Calculated properties

[r2SCAN] YPd6Bi in P4/mmm: calculated band-gap energy = 0.00 eV
[N12-SX] Ti3Pt2NiGe3 in P3m1, (11-20) slab, thickness t = 4.1 Å: calculated band-gap energy = 0.69 eV
[PBEsol] KScSe2, (11-20) slab, ~14 Å thick, indexed on the ordered crystal's axes: calculated band-gap energy = 1.37 eV
[HSE06] BiSbO3 in P2_1: calculated band-gap energy = 3.05 eV